formula & space group & case & functional & remark & result \\
\hline
LaRhP & P6$_3$/mmc, no. 194 & - & WC & doubtful: the average over energy may be far from the value at the Fermi level itself, and can even change the other way & density of states within about 0.2 eV of the Fermi level 0.871 states/eV per atom \\
TiPtSi & F-43m, no. 216 & +3% biaxial strain in the (110) plane, other dimensions held & HSE06 & - & theoretical band gap 1.43 eV \\
Co$_2$N & Pnnm, no. 58 & +2.4% biaxial strain in the (001) plane & mBEEF & - & density of states within about 0.2 eV of the Fermi level 0.764 states/eV per atom; energy relative to the unstrained cell 13.18 meV/atom; mean in-plane stress, positive in tension 9.492 GPa \\
LaCuGa$_2$Al & I-4m2, no. 119 & - & PET-OMat-S (machine-learned potential) & - & shear modulus (Hill average) 47.77 GPa; Young's modulus (Hill average) 119.3 GPa; elastic constant C11 139.7 GPa; elastic constant C12 38.72 GPa; elastic constant C13 55.79 GPa; elastic constant C33 131.2 GPa \\
CaAu$_2$SiSTe$_3$ & Cm, no. 8 & - & PBEsol & doubtful & hole mass (harmonic mean over directions) 0.412 m_e \\
BaCaSn & P4/nmm, no. 129 & - & HSE06 & doubtful: it includes the strain energy of another functional's geometry & formation energy -0.75 eV per atom \\
SnAs$_3$ & Pmm2, no. 25 & - & PBEsol & - & density of states within about 0.2 eV of the Fermi level 0.479 states/eV per atom \\
Ta3AlC2 & P63/mmc & +1% uniaxial strain along [0001] & PET-OMAD-S (machine-learned potential) & - & energy relative to the unstrained cell 1.019 meV/atom; uniaxial stress, positive in tension 2.587 GPa \\
TiTaWPt & P4mm, no. 99 & - & r2SCAN & - & resistivity times mean free path, ρλ (in the basal plane) 11.45 10⁻¹⁶ Ω m²; resistivity times mean free path, ρλ (along c) 15.14 10⁻¹⁶ Ω m² \\
Ba$_2$La$_2$TeS$_3$ & Cm, no. 8 & - & r2SCAN & - & formation energy -2.27 eV per atom \\
PbGe2 & Imm2 & - & MACE-MPA-0 (machine-learned potential) & - & volume 29.0 Å³ per atom \\
MgZnGeS$_4$ & I-4, no. 82 & +2.4% uniaxial strain along [110], other dimensions held & optB88-vdW & - & energy relative to the unstrained cell 2.676 meV/atom; uniaxial stress, positive in tension 1.835 GPa \\